First-principles data

We ran r2SCAN on Y3O3Se in R-3 and found that its yttrium 4d occupation number per atom is 1.4, its VBM-referenced center of mass of the occupied Y 4d partial DOS is -4.86 eV, its oxygen 2p occupation number per atom is 4.9, its VBM-referenced center of mass of the occupied O 2p partial DOS is -5.29 eV, its selenium 4p occupation number per atom is 4.8 and its VBM-referenced center of mass of the occupied Se 4p partial DOS is -3.83 eV. When ZnMnAs2O7 in P21/c is calculated with r²SCAN+U, the elastic tensor component C44 is 55.7 GPa, the elastic tensor component C55 is 39.5 GPa, the elastic tensor component C66 is 37.5 GPa, the elastic tensor component C15 is -0.3 GPa, the elastic tensor component C25 is -13.1 GPa and the elastic tensor component C35 is -14.1 GPa. When K2Bi(IO3)5 in Aem2 is calculated with HSE06, the calculated min. direct gap is 4.32 eV, the calculated electronic band gap Eg with SOC included is 3.94 eV and the calculated Eg^dir (with SOC) is 3.94 eV. We ran r²SCAN+U on Sr2MnZrO6 in Fm-3m and found that its average Sr Bader charge is 1.63 e, its average Mn Bader charge is 2.05 e, its average Zr Bader charge is 2.60 e and its average O Bader charge is -1.32 e.